At the r2SCAN+rVV10 level, orthorhombic barium tetratitanate [Pmmn, No. 59] shows a modulus of rigidity of 61 GPa and a modulus of elasticity in tension of 163 GPa.
At the GGA-PBEsol level, MnP-type cobalt monophosphide shows a modulus of rigidity of 121 GPa and a modulus of elasticity in tension of 308 GPa.
According to r²SCAN, rhombohedral Sr6Ca7 [R-3m, No. 166] has a modulus of rigidity of 5 GPa and a modulus of elasticity in tension of 14 GPa.
According to r²SCAN, BaPb3O4 [P-62c] has a modulus of rigidity of 18 GPa and a modulus of elasticity in tension of 45 GPa.
According to r2SCAN+rVV10, monoclinic InAl2P3 [Cc, No. 9] has a modulus of rigidity of 45 GPa and a modulus of elasticity in tension of 114 GPa.
According to r2SCAN+rVV10, rhombohedral CsPt2Te3 [R-3m, No. 166] has a modulus of rigidity of 15 GPa and a modulus of elasticity in tension of 38 GPa.
At the r²SCAN level, orthorhombic Y2Ni5Si3 [Ibam, No. 72] shows a modulus of rigidity of 47 GPa and a modulus of elasticity in tension of 127 GPa.
At the r²SCAN level, trigonal Sc15CrC8 [P3m1, No. 156] shows a modulus of rigidity of 33 GPa and a modulus of elasticity in tension of 87 GPa.
According to r2SCAN+U, Li2Zn2Mo3O12 [Pnma] has a modulus of rigidity of 32 GPa and a modulus of elasticity in tension of 82 GPa.
At the r²SCAN level, Cs12KAu4 [Im-3] shows a modulus of rigidity of 1 GPa and a modulus of elasticity in tension of 4 GPa.
According to r²SCAN, cubic Ni6AlSi [Fm-3m, No. 225] has a modulus of rigidity of 108 GPa and a modulus of elasticity in tension of 279 GPa.
According to r²SCAN, orthorhombic calcium magnesium silicide [Pnma, No. 62] has a modulus of rigidity of 44 GPa and a modulus of elasticity in tension of 104 GPa.
According to r²SCAN, tetragonal Hf2Cu2In [P4_2/mnm, No. 136] has a modulus of rigidity of 68 GPa and a modulus of elasticity in tension of 174 GPa.
At the r²SCAN level, cubic Sr24Hf3GeO32 [Pm-3m, No. 221] shows a modulus of rigidity of 59 GPa and a modulus of elasticity in tension of 146 GPa.
At the r²SCAN level, tetragonal Hf3Zr2Si4 [P4_12_12, No. 92] shows a modulus of rigidity of 96 GPa and a modulus of elasticity in tension of 237 GPa.
At the r²SCAN level, A-site-ordered perovskite YCu3Mn4O12 [Im-3, No. 204] shows a modulus of rigidity of 115 GPa and a modulus of elasticity in tension of 295 GPa.